First-principles data

crystal, space group, theory, heat of formation [eV atom⁻¹]
hexagonal Hf3Zr3GaBi2 intermetallic, P-62m, MS1, -0.49